Simulation summary

ωB97M-V/SMD//B3LYP-D4 predicts that the first transition state in the aqueous cleavage of the In-N bond of In(NH2)2(NH3)-NHIn(NH2)2(NH3) (a cluster model of InN) by HF2⁻ (3 further explicit waters, etchant at 1 mol/L, a path on which the metal first binds the new group; at this point: In-F forms) has a In-N Wiberg bond order (bond to the leaving group) of 0.46, an intrinsic atomic orbital charge on the central In of 1.44 e, an intrinsic atomic orbital charge on the leaving N of -1.00 e and a In-F Wiberg bond order (forming bond) of 0.13.